Calculated properties

[HISS] N vacancy with added O near the Al2O3/GaN(0001) interface, 0.9 Å inside GaN from interface 2, Al2O3/GaN on the (000-1) N face (remark: one site in one model; shallow levels aren't counted): equilibrium defect charge state across the full band gap of GaN = 1 e
[hybrid DFT (HSE06)] an N dangling bond (backed by two Si and one Ga) with S in place of the N near the interface of Si3N4 on the polar faces of GaN, 1.4 Å into the amorphous Si3N4 from interface 1, the Ga face, (0001), of GaN against Si3N4 (remark: one site in one model; shallow levels aren't counted): equilibrium defect charge state across the full band gap of GaN = 0.00 e
[HISS] interstitial O in the near-interface region of the SiO2/GaN(1-100) system, 0.6 Å into the amorphous SiO2 from interface 1, bonded to 2 Si at charge 0 (remark: one site in one model; shallow levels aren't counted; the defect moves or rebonds away from this site): equilibrium defect charge state across the full band gap of GaN = 0.00 e
[hybrid DFT (HSE06)] Mg on Ga's site with added H near the interface of pseudomorphic Al0.25Ga0.75N on GaN(0001), 4.0 Å into the Al0.25Ga0.75N from interface 1, the Ga face, (0001), of GaN against Al0.25Ga0.75N (remark: one site in one model; shallow levels aren't counted): equilibrium defect charge state across the full band gap of GaN = 0.00 e